DFT results

According to rev-vdW-DF2, atomic H coadsorbed with a pre-existing Br adlayer (7.2 atoms nm⁻²) on Al-terminated Al3Ta(110) (supercell area of 1.4 nm²) (remark: the surface itself rearranges; the layer has a lower arrangement that the search missed; may include a further rebuilding of the surface) has a d(H_ads–Ta_surf), shortest of 1.84 Å and a d(H_ads–Al_surf), shortest of 2.00 Å.